Q: What does r²SCAN give for Hf3Co2Rh [Cmmm]?
A: The net magnetization is 0.31 T and the Fermi-level spin polarization is 54 %.